First-principles data

1. intermediate in the aqueous cleavage of the Si-O bond of Si(CH3)2-O in the ring Si(CH3)2O(SiH2O)3 (a cluster model of a low-k organosilicate) by HF2⁻, 3 further explicit waters, etchant at 1 mol/L, associative path; at this point: adduct: B3LYP-D4/C-PCM internuclear distance of the scissile Si–O bond to the leaving group 1.772 Å, new Si–F bond length 1.984 Å, angle θ between the newly formed bond and the bond to the leaving group (LG) 176 °
2. 1st intermediate of aq. Si-O cleavage by HF (Si(OH)3-OSi(OH)3, cluster model for SiO2), 4 further explicit waters, etchant at 1 mol/L, associative path; at this point: adduct: B3LYP-D4/C-PCM internuclear distance of the scissile Si–O bond to the leaving group 1.667 Å, new Si–F bond length 1.768 Å, angle θ between the newly formed bond and the bond to the leaving group (LG) 90 °
3. the intermediate in the aqueous cleavage of the Si-O bond of SiH2(GeH3)-OH (a cluster model of SiGe) by HF with H3O⁺, 3 further explicit waters, etchant at 1 mol/L, its parts already together, associative path; at this point: adduct: B3LYP-D4/C-PCM internuclear distance of the scissile Si–O bond to the leaving group 2.332 Å, new Si–F bond length 1.685 Å, angle θ between the newly formed bond and the bond to the leaving group (LG) 175 °